Simulation summary

Cu in place of one Al atom in the top plane of the Al/Sc-terminated Al3Sc(111) surface | RPBE on rescaled rev-vdW-DF2 geometries (remark: the same calculation in rev-vdW-DF2 missed its lab check on pure metals) | substitution energy (Cu taken from solid Cu, Al returned to solid Al) 0.51 eV | segregation energy (from the like site 4.9 Å deep, negative if this site is favored) 0.26 eV
(101)-oriented α-cristobalite SiO2 with 4.9 single surface silanol groups per square nanometer, etch step (*NH)(*O)2SiF + HF(g) → (*NH)(*O)SiF2 + *OH (HF breaking the Si-O back bond; NH in place of one of the site's O neighbours), supercell cross-section 1.63 nm² | transition-state theory on rev-vdW-DF2//r²SCAN+rVV10 (remark: r2SCAN+rVV10 missed its lab check on barriers) | log10 of the rate of crossing the barrier in s⁻¹ (from the gas at 1 Torr, per free site, 25 °C) -11.6 | log10 of the rate of crossing the barrier in s⁻¹ (from the gas at 1 Torr, per free site, 250 °C) -5.7 | log10 of the rate of crossing the barrier in s⁻¹ (from the gas at 1 Torr, per free site, 600 °C) -2.5 | log10 of the rate constant of crossing the barrier in s⁻¹ (from the adsorbed state, 25 °C) -11.6 | log10 of the rate constant of crossing the barrier in s⁻¹ (from the adsorbed state, 250 °C) -1.5 | log10 of the rate constant of crossing the barrier in s⁻¹ (from the adsorbed state, 600 °C) 3.9
aqueous cleavage of the Si-O bond of Si(OH)2-O in the ring Si(OH)2O(Si(OH)2O)2 (a cluster model of strained SiO2) by HF2⁻, 1 M etchant, 3 more waters treated explicitly, associative channel | ωB97M-V/C-PCM//B3LYP-D4 (remark: this method missed its lab check) | Gibbs energy of the reactant complex relative to the separated reactants (25 °C) -19.8 kJ/mol | Gibbs energy of the first transition state relative to the separated reactants (Si-F forms, 25 °C) 28.5 kJ/mol | Gibbs energy of the intermediate relative to the separated reactants (adduct, 25 °C) 27.1 kJ/mol | Gibbs energy of the second transition state relative to the separated reactants (Si-O breaks and H transfer, 25 °C) 23.7 kJ/mol | Gibbs energy of the product complex relative to the separated reactants (25 °C) -12.2 kJ/mol
amorphous In-Ga-Zn oxide (In:Ga:Zn = 1:1:4), O atom (bonded to 4 Zn; 2.66 Å from the defect) at interstitial H (charge -1; as H on metal; nearest metals Zn at 1.7 Å, Zn at 1.8 Å, Zn at 2.2 Å, Zn at 2.7 Å and Zn at 2.9 Å) | r2SCAN meta-GGA (remark: such values missed their lab check; a learned potential made the glass; usually not the lowest form at this charge) | quadrupole coupling C_Q of ¹⁷O 0.66 MHz | field-gradient asymmetry η 0.73
scission of surface-bound CHCHCCCHC into surface-bound CHCHC and CCHC on Ir(211) | optB88-vdW//rev-vdW-DF2 (remark: the same calculation in rev-vdW-DF2 missed its lab check) | activation barrier from the adsorbed reactant 1.34 eV
aqueous process yielding P(O)(OH)2(OSiH(SiH3)2) + H2 from H3PO4 + SiH2(SiH3)2, in pure water, 1 M undissociated molecules, continuum solvation only | PBE0-D3(BJ)/SMD//B3LYP-D4 (remark: checked against only a few measurements) | Gibbs energy of reaction at 25 °C -32.2 kJ/mol
Nb_6 cluster supported on a MoS2 monolayer, unreacted on the surface | HSE06+D3(BJ)//r²SCAN+rVV10 (remark: the same calculation in r2SCAN+rVV10 missed its lab check) | energy of the heaped or upright form less the flat-lying form -2.07 eV
InGaZnO4 (space group P2/m), Tc on Ga's site, with its cations ordered, in its lowest form at each charge | DD-r²SCAN (remark: the supercell may bias an open shell's anisotropy; not checked against measurements) | slope of the formation energy with tensile biaxial strain in the (001) plane (charge +2, Fermi level at the valence band top) 75 meV/% | slope of the formation energy with tensile strain under uniaxial stress along [100] (charge +2, Fermi level at the valence band top) 2 meV/%
SiH3Cl(ads) on TiSi2(111) (C54 phase, Si termination) with a precoverage of 8.8 Si/nm², cell cross-section 1.36 nm^2 | rev-vdW-DF2 | Si-H bond length within the adsorbate 1.49 Å | Si-Cl bond length within the adsorbate 2.08 Å
the reaction CHCHCHC(CH)CHC* + O* → CCHCHC(CH)CHC* + OH* on Rh(111) | harmonic transition-state theory on r²SCAN+rVV10//rev-vdW-DF2 (remark: the same calculation in rev-vdW-DF2 missed its lab check on barriers; the slab's lower magnetic state isn't used) | log10 of the forward rate constant in s⁻¹ (200 °C, per site at unit coverages) -1.7 | log10 of the forward rate constant in s⁻¹ (300 °C, per site at unit coverages) 1.0 | log10 of the forward rate constant in s⁻¹ (400 °C, per site at unit coverages) 2.8 | log10 of the backward rate constant in s⁻¹ (300 °C, per site at unit coverages) 1.1
electron-attachment-induced cleavage of vapor-phase SiBr2I into neutral SiBr2 and the atomic iodine anion | PBE0-D3(BJ)//ωB97X-D3(BJ) (remark: not checked against measurements) | thermochemical threshold energy at 0 K -1.31 eV
diamond cubic Si, substitutional cobalt impurity, charge -1, spin 1, about Cs symmetry, nucleus: Si with 4 Si at 2.34 to 2.36 Å, 5.93 Å from the atom with the most spin | r²SCAN on HSE06 geometries | net spin on the atom (in its Voronoi cell) 0.019 electrons